| Formula | Symmetry | System | Theory | Remark | Result | measured |
|---|---|---|---|---|---|---|
| antifluorite magnesium silicide | - | Al dopant on a Mg site, substitution level 1/32 | LDA | doubtful: it includes the strain energy of another functional's geometry | substitutional energy 0.61 eV | - |
| (110) CoNiCu2 surface | Pmmm | 8.1 Å thick film | r2SCAN | - | magnetic moment per atom 0.60 μB/atom | - |
| (110) SnHfO4 surface | I4_1md | 9.7 Å thick film | revPBE | doubtful: it includes the strain energy of another functional's geometry | surface energy per unit area 1.03 J m⁻² | - |
| rutile magnesium fluoride | - | neutral H in an interstitial position, F-rich limit, 24-atom supercell | LDA | doubtful: it includes the strain energy of another functional's geometry | E_f 2.77 eV | - |
| (010) SnGeO4 surface | Cmmm | 9.8 Å thick film | HSE06@PBE | - | theoretical energy gap 2.44 eV | - |
| AlInB6N8 | Cm | - | r2SCAN | doubtful: it includes the strain energy of another functional's geometry | formation energy per atom -0.84 eV/atom | - |
| PtCu3 | C2/m | (010) surface, 5.4 Å film | PBEsol | - | theoretical energy gap 0.00 eV | bulk PtCu3 (disordered fcc (A1), Fm-3m): band gap = 0 eV (metallic, no gap) |
| TiSn3S4Te4 | R3m | neutral S-site vacancy (next to 2 Sn and 1 Ti), periodic cell with 24 atoms | PBEsol | - | average nearest-neighbor outward relaxation at the defect site 0.171 Å; maximum host-atom displacement 0.624 Å | - |
| (110) RuNiCu3 surface | I4mm | 3.6 Å thick film | PBEsol | - | theoretical energy gap 0.00 eV | - |
| tetragonal rutile tin dioxide | - | P dopant on an O site, substitution level 1/16 | PBEsol | - | M_tot per cell 0.969 μ_B; largest on-site spin moment 0.367 μ_B | - |
| SrAg4AsSb | R3m | Si dopant on an As site, substitution level 1/4 | PET-MAD-S 1.6 (machine-learned potential) | - | substitutional energy 0.97 eV | - |
| MoIr | P-6m2 | neutral N in an interstitial position, Mo-rich limit, 36-atom supercell | MACE-MPA-0 (machine-learned potential) | - | E_f 1.13 eV | - |
| KF | Fm-3m | (001) surface, 10.8 Å film | PBEsol | - | ionization energy 6.02 eV | KF (Fm-3m): ionisation energy = 10.44 eV (photoelectric threshold) |
| (010) hafnium silicate surface | Cmmm | 13.0 Å thick film | HSE06@PBE | - | theoretical energy gap 3.52 eV | bulk HfSiO4 (amorphous): band gap = 6.0 eV |
| TaNb | - | (100) film, about 10 Å thick ({100} on the underlying cubic axes) | PBEsol | - | lattice parameter a 4.631 Å; lattice parameter b 4.647 Å; average nearest-neighbor distance 2.757 Å; distance between the outermost atomic planes 7.888 Å | - |
| zirconium monoarsenide | Fm-3m | neutral As-site vacancy, periodic cell with 32 atoms | PBE | - | density of states N(E) averaged over approximately E_F ± 0.4 eV 0.544 states/eV per atom | - |
| (100) Ru4Cu3Al3 surface | C2/m | 14.5 Å thick film | PBEsol | - | density of states N(E) averaged over approximately E_F ± 0.2 eV 0.795 states/eV per atom | - |
| (110) RbKCl2 surface | P4/mmm | 12.5 Å thick film | HSEsol | - | conduction band minimum below the vacuum level 0.92 eV | - |
| WSeTe | Cm | - | rVV10 | - | theoretical largest energy gap near the Fermi level 0.753 eV; theoretical highest occupied to lowest unoccupied eigenvalue gap 0.753 eV | - |
| As2S3 | - | sheet | HSE06@PBE | - | theoretical energy gap 2.84 eV | - |
| YScTaNbO8 | P2 | - | HSE06 | - | theoretical energy gap 5.26 eV | - |
| AgPbSn | Fmmm | (110) surface, 9.9 Å film | PBEsol | - | surface energy per unit area 0.60 J m⁻² | - |
| Sn2S3Se | Imm2 | As dopant on a S site (site 2 of 3), substitution level 1/12 | PBEsol | - | substitutional energy 1.73 eV | - |
| LiLaIn3Ga3 | P-4m2 | - | PBE | doubtful: it includes the strain energy of another functional's geometry | mixing enthalpy with respect to P4/mmm LiLaIn6 and P4/mmm LiLaGa6 15.5 meV/atom | - |